Task: estimate the G₀W₀@r²SCAN + r²SCAN+rVV10 relaxation energies result for Cu on Mg's site in MgZnSe2 (P-4m2) (an ordered alloy) (remark: less sure for a partly filled d or f shell; the host's gap may be too narrow; not converged with the cell's size; not checked against measurements).
Answer: E(−1/0) - E_VBM 1.60 eV

Q: What does DD-r²SCAN give for Hᵢ-Ca_Al in sapphire (Al₂O₃) (most stable configuration of each charge state) (remark: not checked against measurements)?
A: The E(0/+1) - E_VBM is 1.68 eV, the dε(+1/0)/dP, referenced to the VBM is 2 meV/GPa and the shift per unit pressure of the (+1/0) trap depth measured from the conduction band edge, EC − ET is 48 meV/GPa.

Task: estimate the DD-RSH-CAM result for vanadium incorporated on the Y sublattice in YAG (Y₃Al₅O₁₂) (remark: less sure for a partly filled d or f shell; a charge may not be stable; the carriers may be the host's own; the host's gap may be too wide; this method missed its lab check).
Answer: E(−2/−1) - E_VBM 7.96 eV and E_CBM - E(−2/−1) 0.12 eV

Task: estimate the r²SCAN result for N on O's site next to Y on Ge's site in α-quartz GeO2 (P3121) (in its lowest form at each charge) (remark: the pair may not be bound; not checked against measurements).
Answer: E(−2/−1) - E_VBM 2.56 eV, dε(-1/-2)/dP, referenced to the VBM -84 meV/GPa and shift per unit pressure of the (-1/-2) trap depth measured from the conduction band edge, EC − ET 125 meV/GPa

Task: estimate the HSE result for P on N's site next to a vacancy of N in wurtzite GaN (P63mc) (net spin 1 μB at charge 0 and 0 μB at charge -1).
Answer: E(−1/0) - E_VBM 2.84 eV and E_CBM - E(−1/0) 0.37 eV

Q: What does r²SCAN with HSE06 band edges give for the Auᵢ defect in zinc blende BN (remark: a lower state may be missing; not converged with the cell's size; spin-orbit coupling matters here, and is left out; less sure for a partly filled d or f shell; an unsure finite-size correction; the host's gap may be too narrow; the guest may have taken a host atom's site)?
A: The E(+1/+2) - E_VBM is 1.18 eV and the E_CBM - E(+1/+2) is 4.61 eV.

Task: estimate the r²SCAN with HSE06 band edges result for the Clᵢ defect in tetragonal ZrSiO₄ (I4₁/amd, tetragonal) (remark: a lower state may be missing; the carriers may be the host's own; a charge may not be stable; the host's gap may be too narrow).
Answer: E(−2/−1) - E_VBM 5.89 eV and E_CBM - E(−2/−1) 0.56 eV

Q: What does DD-r²SCAN give for Hᵢ-Ti_Hf in hafnon (HfSiO₄) (most stable configuration of each charge state) (remark: the pair may not be bound; not checked against measurements)?
A: The E(−2/0) - E_VBM is 6.09 eV, the dε(0/-2)/dP, referenced to the VBM is 7 meV/GPa and the shift per unit pressure of the (0/-2) trap depth measured from the conduction band edge, EC − ET is 17 meV/GPa.